{"formula": "amorphous InGaZnO4 capped with amorphous HfO2", "case": "model's 5 O atoms bonded to two Ga, one In and one Zn in the amorphous InGaZnO4 in a stack", "xc": "PBEsol on HSE06 geometries", "remark": "atoms' shifts narrowly missed their lab check; one small model of the interface", "mean initial-state O 1s binding-energy shift (relative to the mean line inside the amorphous InGaZnO4) [eV]": 0.22, "lowest initial-state O 1s binding-energy shift (relative to the mean line inside the amorphous InGaZnO4) [eV]": -0.26, "highest initial-state O 1s binding-energy shift (relative to the mean line inside the amorphous InGaZnO4) [eV]": 0.68}
{"formula": "neutral Zn atom interacting with a neutral Te atom in vacuum", "case": "lowest electronic state found, relative to the separate atoms", "xc": "scalar-relativistic Hartree-Fock", "remark": "not checked against measurements", "interaction energy (0.3 Å apart) [eV]": 9502.9, "interaction energy (0.35 Å apart) [eV]": 6388.2, "interaction energy (0.4 Å apart) [eV]": 4501.8, "interaction energy (0.45 Å apart) [eV]": 3194.2, "interaction energy (0.5 Å apart) [eV]": 2275.2, "interaction energy (0.6 Å apart) [eV]": 1245.9}
{"formula": "bixbyite In2O3", "sg": "Ia-3", "case": "Cr on In's site, C2-symmetric In site, charge +1, 2 unpaired electrons", "xc": "DFT-HSE06", "on-site force constant of Cr (softest direction) [eV/Å²]": 17.8, "on-site force constant of Cr (intermediate direction) [eV/Å²]": 21.3, "on-site force constant of Cr (stiffest direction) [eV/Å²]": 24.3}
{"formula": "conversion of [Cu(H2O)6]²⁺ to dissolved [Cu(C4H5NO4)(H2O)3] in water with uptake of one C4H5NO4²⁻ and loss of 3 H2O", "case": "ligand, in any protonation state: iminodiacetate", "xc": "PBE0-D3(BJ)/SMD//B3LYP-D4 with no outer waters", "remark": "the same calculation in ωB97M-V/SMD missed its lab check; the method's mean absolute error on like measurements is 8.8 log units", "log10 of the binding constant at 25 °C": 28.0}
{"formula": "monoclinic HfO2", "case": "Mo at an interstitial site, net spin 2 μB at charge +4 and 1 μB at charge +3", "xc": "DFT-HSE06", "remark": "the spin is unsure; an unsure charge correction; the host also self-traps holes; such energies were too low in their lab check", "vertical emission energy if radiative (hole capture at charge +3) [eV]": 1.08, "vertical photoionization energy (hole release from charge +4) [eV]": 2.77}
{"formula": "loss of one H atom from adsorbed CH3C(O)CC(CH3)O to the Ir(211) surface, leaving CH3C(O)CC(CH2)O* and H*", "xc": "optB88-vdW//rev-vdW-DF2", "remark": "not checked against measurements", "reaction energy (each species adsorbed separately) [eV]": 0.01}
{"formula": "bare (111)-oriented rhodium surface", "case": "C atom (bonded to 3 H and Al, and to Rh of the surface; one of 2 alike) of intact adsorbed AlMe3, coverage 1.01 per nm²", "xc": "r2SCAN+rVV10", "shortest bond length C-H [Å]": 1.09, "longest bond length C-H [Å]": 1.10, "bond length C-Al [Å]": 2.29, "bond length C-Rh (to the surface) [Å]": 2.15, "height above the adsorbate-free surface's top heavy atom [Å]": 2.3}
{"formula": "I substituting for one Ti atom 4.2 Å beneath the Si-terminated (021) surface of C49-TiSi2", "case": "axes a < c < b", "xc": "r2SCAN+rVV10 on rescaled rev-vdW-DF2 geometries", "remark": "the same calculation in rev-vdW-DF2 missed its lab check on pure metals; the real surface would probably be partly covered by its own adatoms", "substitution energy (I taken from gaseous HI minus ½ H2, Ti returned to solid Ti) [eV]": 7.98}
{"formula": "otherwise hydrogen-terminated Si(110) surface", "case": "reaction BH3(g) → BH2* + H* (dissociative adsorption) at two bonded surface atoms (bare Si and bare Si), 1.25 nm² cell", "xc": "HSE06-D3(BJ)//r2SCAN+rVV10", "remark": "r2SCAN+rVV10 missed its lab check on barriers; a higher saddle may lie on the way; the saddle covers only a later part of the step", "activation barrier (from the start of the path) [eV]": 0.02, "transition-state energy (relative to the separated reactants) [eV]": -1.89, "reverse barrier [eV]": 0.29}
{"formula": "RhAl thermal ALD on Al/Rh-terminated RhAl(110) using RhH(PF3)4 followed by Al(CH3CH(CH2)CH3)3", "case": "doses: 10 Pa for 2 s then 100 Pa for 10 s, with 5 s purges", "xc": "a mean-field microkinetic model on r2SCAN+rVV10//rev-vdW-DF2 (worse than guessing on published processes)", "remark": "this model missed its lab check; growth from the precursor alone may be false; saturation is unsure, as dense layers rebuild the surface; unlimited, CVD-like growth from an endless supply of gas, off the film's composition, with solid Rh2P favoured; not yet steady", "net Al growth per cycle (200 °C) [atoms/nm²]": 0.00, "net Rh growth per cycle (200 °C) [atoms/nm²]": 0.17}
{"formula": "erbium-doped HfO2, antipolar orthorhombic phase (Pbca), 18.8% of cation sites doped, 4.69% of oxygen sites vacant as compensation", "case": "stress-free, one quasi-random Hf26Er6O61 cell", "xc": "r2SCAN+rVV10", "remark": "not checked against measurements; the polar phase is strongly distorted; a more distorted form of the stress-free antipolar phase is lower", "energy relative to the polar Pca21 phase [meV per formula unit]": -0.3}
{"formula": "gas-phase ion-pair formation e⁻ + GaMe2(OEt) → GaMe2⁺ + OEt⁻ + e⁻", "xc": "PBE0-D3(BJ)//ωB97X-D3(BJ)", "remark": "not checked against measurements", "thermochemical threshold energy at 0 K [eV]": 8.29}
{"formula": "amorphous SiO2 structure of typical density obtained via bond-switching moves", "case": "reaction Si-O + HF → Si-F + H-O of one molecule with one Si-O bond, at one 1.62 Å bond picked for a low transition state, with the attacked Si bonded to 4 O, and the leaving O to 2 Si at an angle of 122° to the bond", "xc": "rev-vdW-DF2 on r2SCAN+rVV10 geometries", "remark": "the same calculation in r2SCAN+rVV10 missed its lab check on reaction energies; the glass is a bond-switching model; the attacked bond doesn't fully break", "reaction energy (from the free gas and the empty glass, negative if favourable) [eV]": -0.51}
{"formula": "pyrite-type PtSb2", "sg": "Pa-3", "case": "r2SCAN structure", "xc": "PBEsol + Boltzmann transport with a constant relaxation time", "remark": "the same calculation in r2SCAN missed its lab check on Hall coefficients for a constant mean free path; it has a gap, or nearly one, in some functional, so may be no metal; the mean Hall coefficient's sign depends on the scattering that is assumed", "ordinary weak-field Hall coefficient at 295 K (negative if electron-like) [×10⁻¹⁰ m³/C]": -20.2}
{"formula": "aqueous cleavage of the Si-Si bond of SiH3-SiH3 (a cluster model of silicon) by F⁻", "case": "3 further explicit waters, etchant at 1 mol/L, associative path", "xc": "r2SCAN-D4/SMD//B3LYP-D4", "remark": "this method missed its lab check; no saddle was found, so a constrained structure stands in for it; in ωB97M-V/SMD it lies below a neighboring minimum, so is no barrier from that side", "Gibbs energy of the second transition state relative to the separated reactants (Si-Si breaks, 25 °C) [kJ/mol]": 86.4}
{"formula": "GaEt3 adsorbed on bare cubic TaN(100), distorted", "case": "coverage 0.65 per nm², intact", "xc": "rev-vdW-DF2", "remark": "the same calculation in r2SCAN+rVV10 missed its lab check; the thin slab distorts; the surface is metastable, as it has a lower form", "adsorption energy (negative if bound) [eV]": -1.46}
{"formula": "amorphous Si3N4 with 4.3 NH2 and 4.3 NH per nm²", "case": "reaction NH2* + aniline → NHPh* + NH3, 1.16 nm² cell", "xc": "r2SCAN+rVV10", "remark": "this method missed its lab check on barriers; its edge-sharing tetrahedra may be unusually reactive; one patch of a glass that a learned potential made; the slab has a lower form", "transition-state energy (relative to the separated reactants) [eV]": 0.96}
{"formula": "RuSi(110) (CsCl structure type) with a single O atom adsorbed per surface supercell", "case": "96 Å² surface cell", "xc": "r2SCAN + Boltzmann transport", "remark": "this method missed its lab check on pure metals; a wider cell would probably scatter more", "diffuseness 1 - p of electron scattering (share of drift momentum lost, 0 if specular)": 0.372, "added resistivity times thickness per surface of a thick film (averaged over current directions) [μΩ cm nm]": 12.21, "added resistivity times thickness per surface of a thick film (current along [001]) [μΩ cm nm]": 6.51, "added resistivity times thickness per surface of a thick film (current along [1-10]) [μΩ cm nm]": 18.14, "diffuse-scattering cross-section per defect [Å²]": 9.4, "rise in resistivity times thickness over the clean surface's, scaled to one defect per nm² [μΩ cm nm]": 3.09}
{"formula": "Ru (0001), bare", "case": "reaction [C5H14NSi]* + AlCl3 → Cl* + [C5H14NSi]AlCl2* at a full inhibitor layer of (dimethylamino)trimethylsilane (bound by SiMe3(NMe2) → SiC5H14N* + ½ H2; 1.9 per nm²), 1.57 nm² cell", "xc": "r2SCAN+rVV10", "remark": "not checked against measurements; other bonds change too", "reaction energy (from the separated reactants to the adsorbed products) [eV]": -1.83}
{"formula": "amorphous ternary oxide containing indium and gallium in a mole ratio of 1 to 1", "case": "Ga atom (bonded to 5 O; 3.88 Å from the defect) at an O vacancy (charge +2; the missing O was bonded to 1 In and 2 Ga; nearest metals Ga at 1.8 Å, In at 2.3 Å, Ga at 2.7 Å, Ga at 2.8 Å and In at 3.2 Å)", "xc": "DFT-r2SCAN", "remark": "such values missed their lab check; a learned potential made the glass; includes a lasting rearrangement of the glass", "quadrupole coupling C_Q of ⁷¹Ga [MHz]": -10.8, "field-gradient asymmetry η": 0.69}
{"formula": "a Si dangling bond (backed by three Si) near the interface of Al2O3 on Si(001)", "case": "0.5 Å into the Si from interface 2, the lower (001) face of Si against Al2O3, total charge 0, reaction: Si• + H2 → Si-H + H", "xc": "LC-ωPBE", "remark": "one path at one site in one model; the released atom ends up bonded, not free; the same calculation in HSE06 missed its lab check", "energy of the initial state relative to the neutral dangling bond alone and H2 in the gas [eV]": 0.14, "energy of the transition state relative to the neutral dangling bond alone and H2 in the gas [eV]": 1.10, "energy of the final state relative to the neutral dangling bond alone and H2 in the gas [eV]": 0.07, "reaction energy from separated reactants to separated products [eV]": 0.93}
{"formula": "PO adsorbed on Al-terminated γ-TiAl(110)", "xc": "rev-vdW-DF2", "shortest bond from adsorbate O to surface Al [Å]": 1.86, "shortest bond from adsorbate O to surface Ti [Å]": 2.07, "shortest bond from adsorbate P to surface Al [Å]": 2.36, "shortest bond from adsorbate P to surface Ti [Å]": 2.51, "O-P bond length within the adsorbate [Å]": 1.80}
{"formula": "neutral Rb atom interacting with a neutral W atom in vacuum", "case": "lowest electronic state found, the interaction energy over the bare nuclei's repulsion", "xc": "scalar-relativistic r2SCAN", "remark": "not checked against measurements", "screening function (0.8 Å apart)": 0.0116, "screening function (0.9 Å apart)": 0.00816, "screening function (1 Å apart)": 0.00575}
{"formula": "layer of atomically adsorbed fluorine on the (110) face of tetragonal MoSi2 terminated by molybdenum and silicon", "case": "1.25 nm² cell", "xc": "r2SCAN+rVV10//rev-vdW-DF2", "remark": "not checked against measurements", "mean formation energy per adsorbate (0.8 per nm², against F2(g)) [eV]": -3.88, "mean formation energy per adsorbate (2.4 per nm², against F2(g)) [eV]": -3.84, "mean formation energy per adsorbate (5.6 per nm², against F2(g)) [eV]": -3.81, "mean formation energy per adsorbate (8.0 per nm², against F2(g)) [eV]": -3.76, "mean formation energy per adsorbate (15.2 per nm², against F2(g)) [eV]": -3.47}
{"formula": "InGaZnO4 (R3m) with Si on 6.25% of the In sites (7.7×10²⁰ cm⁻³)", "case": "crystal with Ga and Zn in separate layers, periodic array of neutral dopants, at the undoped r2SCAN lattice, no spin-orbit coupling", "xc": "TASK on r2SCAN geometries", "remark": "the same calculation in HSE06 missed its lab check", "rise of the absorption edge (undoped host with as many electrons in rigid bands) [eV]": 0.922, "optical effective mass (undoped host with as many electrons in rigid bands) [m_e]": 0.402, "unscreened plasma energy (undoped host with as many electrons in rigid bands) [eV]": 1.62}
{"formula": "amorphous ternary oxide containing gallium and zinc in a mole ratio of 1 to 2", "case": "H on metal at an O vacancy holding one H (charge +1)", "xc": "DFT-r2SCAN", "remark": "such values missed their lab check, which had only other elements; a learned potential made the glass; some sites include a lasting rearrangement of the glass", "size of the quadrupole coupling C_Q of ²H (mean over 5 sites) [MHz]": 0.070, "size of the quadrupole coupling C_Q of ²H (lowest of 5 sites) [MHz]": 0.056, "size of the quadrupole coupling C_Q of ²H (highest of 5 sites) [MHz]": 0.083, "scatter (1σ) of the size of the quadrupole coupling C_Q of ²H (over 5 sites) [MHz]": 0.012}
{"formula": "the gas-phase dissociation Nb(O)H2⁻ → Nb(O)H⁻ + H", "xc": "ωB97M-V//ωB97X-D3(BJ)", "remark": "not checked against measurements; a ground state's spin is unsure", "dissociation energy at 0 K [eV]": 3.37}
{"formula": "gas-phase addition pathway from MoO2F2 + HI to MoO(OH)F2I", "xc": "ωB97M-V//ωB97X-D3(BJ)", "remark": "not checked against measurements", "reaction enthalpy at 298 K [kJ/mol]": -18.7, "Gibbs energy of reaction at 100 °C and 1 bar [kJ/mol]": 30.8, "Gibbs energy of reaction at 200 °C and 1 bar [kJ/mol]": 44.2, "Gibbs energy of reaction at 300 °C and 1 bar [kJ/mol]": 57.5, "Gibbs energy of reaction at 400 °C and 1 bar [kJ/mol]": 70.7}
{"formula": "gaseous WFCl3", "case": "name: trichlorofluorotungsten", "xc": "ωB97X-D3(BJ)", "zero-point energy [eV]": 0.151, "lowest harmonic wavenumber [cm-1]": 70, "highest harmonic wavenumber [cm-1]": 682}
{"formula": "gaseous ReO(OH)⁺", "case": "quartet, cation of: hydroxooxorhenium", "xc": "B2GP-PLYP-D3(BJ)//ωB97X-D3(BJ)", "remark": "the doublet is spin-contaminated, so the true gap may differ much", "electronic energy of the doublet relative to the quartet [eV]": 0.46}
{"formula": "CoSi2", "sg": "Fm-3m, No. 225", "case": "vacancy-mediated Mo diffusion, on Co's site, paired with a vacancy of Co", "xc": "optB86b-vdW on r2SCAN geometries", "remark": "not checked against measurements; a structure wasn't relaxed in its final electronic state", "solute-vacancy binding energy (positive if they attract) [eV]": 0.85}
{"formula": "bare RuAl(110)", "case": "surface Ru atom (bonded to 6 Al and 4 Ru, and to C of the adsorbate; 0.1 Å above the adsorbate-free surface's top heavy atom; one of 2 alike) beside reacted InMe3 (split into CH3In (on Al and Ru) and 2 × CH3 (on Al and Ru)), coverage 1.00 per nm²", "xc": "RPBE ΔSCF on r2SCAN+rVV10 geometries", "remark": "its lab check passed, but had no case like this; its calibration, in a metal, may not carry over; other products may be lower", "core-level Ru 3d5/2 binding energy (from the Fermi level, calibrated to one measured line) [eV]": 278.82}